{"compound": "CaYInCl6", "space_group": "P-31c, No. 163", "method": "r²SCAN+rVV10", "abs(CQ) for Cl [MHz]": 7.06, "highest ν_NQR(Cl) [MHz]": 3.77}
{"compound": "SrCoSeO6", "space_group": "C2, No. 5", "method": "r²SCAN+U", "abs(CQ) for Co [MHz]": 146, "highest ν_NQR(Co) [MHz]": 31.0, "electric field gradient Vzz at Se [×10²¹ V/m²]": 3.58, "asymmetry parameter η of the Se EFG tensor": 0.09}
{"compound": "GeVF4", "space_group": "Pmn2_1, No. 31", "method": "r²SCAN+U", "abs(CQ) for V [MHz]": 5.05, "highest ν_NQR(V) [MHz]": 1.05}
{"compound": "ScMnRu", "space_group": "Imma, No. 74", "method": "DFT-r2SCAN", "abs(CQ) for Mn [MHz]": 42.8, "highest ν_NQR(Mn) [MHz]": 12.2, "electric field gradient Vzz at Ru [×10²¹ V/m²]": -4.05, "asymmetry parameter η of the Ru EFG tensor": 0.43, "abs(CQ) for Ru [MHz]": 45.0, "highest ν_NQR(Ru) [MHz]": 13.1}